[GGA-PBE] tungsten molybdenum silicide (W2MoSi6) (No. 69), +0.8% uniaxial strain along [010]: volume per atom = 14 A^3/atom
[GGA-PBE] calcium strontium titanium oxide (CaSrTi2O6) (No. 99), -1.5% biaxial strain in the (001) plane: a-axis length = 3.834 Å, cell parameter along the c axis = 8.405 Å, mass density = 4.293 g/cm3, average nearest-neighbor distance = 2.002 Å, shortest Sr–neighbor distance in the first coordination shell = 2.581 Å, maximum first-shell Sr–neighbour separation r_max = 3.204 Å
[GGA-PBE] In2GaNAs2 (No. 156): a-axis length = 3.992 Å, cell parameter along the c axis = 9.914 Å, mass density = 5.622 g/cm3, average nearest-neighbor distance = 2.323 Å
[GGA-PBE] indium scandium oxide (In3ScO6) (No. 146), on the lattice of In3GaO6 (remark: doubtful): hole conductivity effective mass (directional harmonic mean) = 2.041 m_e
[GGA-PBE] Nb3Ir intermetallic (No. 223): electronic DOS in a window of about ±0.2 eV centered on the Fermi energy = 0.684 states/eV per atom
[AM05] Cs2NaBiF6 (Fm-3m): hole conductivity effective mass (directional harmonic mean) = 5.400 m_e
[MACE-MPA-0 (machine-learned potential)] Au8O3S (No. 111): bulk modulus B_0 = 75 GPa
[r²SCAN] cadmium carbide (Cd2C) (No. 225) (remark: without LO-TO splitting): highest phonon wavenumber at q = 0 (without LO–TO splitting) = 170 cm-1
[PBE+U] europium aluminum tantalum oxide (Eu2AlTaO6) (No. 225): net spin moment = 1.4 μB per atom
[GGA-PBEsol] Y2Mn2O7 (Fd-3m), -0.75% biaxial strain in the (001) plane: mass density = 5.599 g/cm3, average nearest-neighbor distance = 1.961 Å, shortest Y–neighbor distance in the first coordination shell = 2.127 Å, maximum first-shell Y–neighbour separation r_max = 2.127 Å, out-of-plane strain ε_⊥ for the (001) orientation = 0.594 %
[AM05] magnesium zinc selenide (MgZnSe2) (No. 166): volume per atom = 19 A^3/atom
[MACE-MPA-0 (machine-learned potential)] SiGe (No. 166): softest optical mode frequency at q = 0 (negative if unstable) = 99.66 cm-1
[GGA-PBEsol] tetragonal SrRuO3 (No. 140): electronic DOS in a window of about ±0.2 eV centered on the Fermi energy = 1.114 states/eV per atom, largest atomic spin magnetic moment = 0.000 μB [measured: SrRuO3 (perovskite, Pnma): ordered moment = 1.4 μB (for Ru, neutron diffraction)]
[AM05] KNaH4N2 (Pm): CBM effective mass = 0.42 m_e
[rev-vdW-DF2] HfZr2TiSe8 (P2/m), -0.5% biaxial strain in the (100) plane: electronic DOS in a window of about ±0.4 eV centered on the Fermi energy = 0.232 states/eV per atom, strain-induced change in total energy = 0.529 meV atom⁻¹, average in-plane stress (tensile positive) = -0.612 GPa
[GGA-PBE] Hf2ZrTiN4 (Cm) (remark: doubtful: it includes the strain energy of another functional's geometry): enthalpy of formation = -1.7 eV/atom
[GGA-PBEsol] TiNbCuAl5 (P4/mmm): electronic DOS in a window of about ±0.2 eV centered on the Fermi energy = 0.731 states/eV per atom
[LDA (VWN)] tin platinum sulfide (SnPtS4) (No. 12): calculated lowest direct bandgap = 1.164 eV
[GGA-PBE] titanium vanadium oxide (Ti3VO8) (No. 71): a-axis length = 5.889 Å, length of lattice vector b = 6.532 Å, cell parameter along the c axis = 6.562 Å, mass density = 4.244 g/cm3, average nearest-neighbor distance = 1.943 Å, shortest O–neighbor distance in the first coordination shell = 1.925 Å
[GGA-PBE] TaSiGe2 (No. 115) (remark: doubtful: the cell's symmetry or starting geometry may have kept it from a lower structure): enthalpy of formation = 0.7 eV/atom
[TPSS] tin tungsten sulfide (SnWS5) (No. 107): electronic DOS g(E_F) = 0.454 states/eV per atom
[PBE+D3(BJ)] Ge3Si8C3 (No. 8): enthalpy of formation = 0.4 eV/atom
[GGA-PBEsol] Rh2CdSn intermetallic (No. 225): a-axis length = 6.364 Å, mass density = 11.26 g/cm3, average nearest-neighbor distance = 2.756 Å, shortest Rh–neighbor distance in the first coordination shell = 2.756 Å, maximum first-shell Rh–neighbour separation r_max = 2.756 Å
[GGA-PBEsol] Cd3ZnS2Se2 (No. 6), +2.4% biaxial strain in the (001) plane: CBM effective mass = 0.08 m_e